{"compound": "gaseous AsOBr3", "system": "name: tribromooxoarsenic", "method": "binary-encounter-Bethe (BEB) theory on Hartree-Fock orbitals with an ωB97M-V threshold", "remark": "not checked against measurements", "100 eV total electron ionisation (EI) cross-section [Å²]": 14.5, "200 eV total electron ionisation (EI) cross-section [Å²]": 11.2, "500 eV total electron ionisation (EI) cross-section [Å²]": 6.44, "1000 eV total electron ionisation (EI) cross-section [Å²]": 3.86}
{"compound": "RhCl(CO)₂(a) → RhCl(CO)(a) + CO(a) on oxygen-precovered rhodium (111) at 6.0 O nm⁻²", "system": "1.01 nm² surface supercell", "method": "optB88-vdW//rev-vdW-DF2", "remark": "the same calculation in rev-vdW-DF2 missed its lab check on clean surfaces' barriers; the barrier may be too high, as the path starts above the reactants' lowest state", "activation energy from the adsorbed reactant [eV]": 0.45, "transition-state energy relative to the gas-phase reactant [eV]": -2.17, "ΔΔE_TS (covered − clean, each vs. gas phase) [eV]": 1.09}
{"compound": "zincblende AlN with 4.17% of the cations replaced by Ca and 4.17% of the anions by O", "system": "0 GPa, Al₄₆Ca₂N₄₆O₂ quasirandom supercell, single configuration", "method": "HSE06 on r²SCAN+rVV10 geometries", "remark": "not checked against measurements", "energy relative to the wurtzite phase [meV per formula unit]": 60.2}
{"compound": "surface reaction CH₃NCH₂_ads → CH₃NCH_ads + H_ads on C54-type TiSi₂(131) terminated by both Si and Ti atoms (axis convention a < b < c)", "method": "rev-vdW-DF2", "C-H separation at the saddle point for the dissociating bond [angstrom]": 1.68, "ν_imag of the transition state (magnitude, slab frozen) [cm⁻¹]": 882, "net Bader charge of the adsorbate at the transition state [e]": -1.40, "change in forward activation energy on including zero-point energy [eV]": -0.17}
{"compound": "thermal ALD of CoSi on the cobalt/silicon-terminated (100) face of CoSi with (TMEDA)CoCl₂ in the first half-cycle and SiH₂Cl₂ in the second", "system": "doses: 10 Pa for 2 s then 100 Pa for 10 s, with 5 s purges, tmeda: tetramethylethylenediamine", "method": "a mean-field microkinetic model on rev-vdW-DF2 (worse than guessing on published processes)", "remark": "this model missed its lab check; growth from the precursor alone may be false; the precursor already loosens a ligand as it lands; the model has no sink for the precursor's carbon, so any that stays limits growth; some by-products' volatility is assumed; self-limited growth, off the film's composition, with solid C favoured; the amount may depend on the film's assumed reach", "net per-cycle Co growth at 300 °C [atoms/nm²]": 15, "net per-cycle Si growth at 300 °C [atoms/nm²]": 29}
{"compound": "the gas-phase dissociative ionization e⁻ + SiH3Ph → SiH2Ph + H⁺ + 2 e⁻", "method": "PBE0-D3(BJ)//ωB97X-D3(BJ)", "remark": "not checked against measurements", "thermochemical threshold at 0 K [eV]": 17.25}
{"compound": "O vacancy with two H inside, in amorphous InGaO (cation ratio In:Ga = 1:2)", "system": "EF = E_CBM, μ referenced to ½O₂ and ½H₂", "method": "DD-PBE0", "remark": "a learned potential made the glass; not checked against measurements", "std. dev. of formation energy over sites, q = +2 [eV]": 0.35, "std. dev. of formation energy over sites, q = 0 [eV]": 0.40}
{"compound": "the gas-phase dissociation GaF3(py) → GaF2(py) + F", "system": "py: pyridine", "method": "r²SCAN-D4//ωB97X-D3(BJ)", "remark": "not checked against measurements", "0 K bond dissociation energy [eV]": 5.57}
{"compound": "N_O in amorphous In-Ga-Zn-O (In:Ga:Zn = 3:2:1)", "system": "O site originally coordinated by Ga (1.97 Å) and three In (2.12, 2.19, 2.22 Å), EF at the CBM, referenced to ½N₂ and ½O₂", "method": "HISS", "remark": "a learned potential made the glass; not checked against measurements, and a related check on crystals missed; a single hole may be bound too weakly; one site in one model", "E_form, charge state 0 [eV]": 4.82}
{"compound": "non-crystalline In-Zn oxide of metal composition In:Zn = 2:1", "system": "Zn atom (bonded to 4 O at 1.98 to 2.05 Å), defect-free quenched configuration #2", "method": "r²SCAN with semicore states", "remark": "such values missed their lab check; a learned potential made the glass", "zinc-67 quadrupolar coupling C_Q [MHz]": -15.1}
{"compound": "β-silicon nitride", "system": "selenium-on-nitrogen substitution, at the N site with 3 Si neighbors (average distance 1.74 Å), spin moment 0 μB in the -1 charge state and 1 μB in the -2 charge state, with the -1 charge state in a metastable structure", "method": "DFT-r2SCAN", "remark": "it has rearranged away from the named sites; one charge is never the lowest (negative U)", "mass-weighted displacement ΔQ between charge states -1 and -2 [amu^½ Å]": 4.36, "maximum ionic displacement between the -1 and -2 charge states [angstrom]": 0.41}
{"compound": "isolated Mg⁰–Cr⁰ atom pair", "system": "energetically lowest electronic state obtained", "method": "scalar-relativistic r²SCAN", "HOMO eigenvalue at an interatomic distance of 0.15 Å [eV]": -5.14, "HOMO eigenvalue at an interatomic distance of 0.2 Å [eV]": -4.95, "HOMO eigenvalue at an interatomic distance of 0.25 Å [eV]": -5.09, "HOMO eigenvalue at an interatomic distance of 0.3 Å [eV]": -5.34, "HOMO eigenvalue at an interatomic distance of 0.35 Å [eV]": -4.34, "HOMO eigenvalue at an interatomic distance of 0.4 Å [eV]": -4.76}